formula, symmetry, method, bulk modulus [GPa]
W2FeB2, Immm, r²SCAN, 318
Hf3Al, Cmcm, r²SCAN, 116